## Ta3VNi2 in Fmm2
PET-OMat-S (machine-learned potential) results
lowest zone-centre optic mode frequency (negative when imaginary): 103.3 cm⁻¹

## Ta2Mo8AlNi in P-1
DFT-PBEsol results
lowest zone-centre optic mode frequency (negative when imaginary): 100.6 cm⁻¹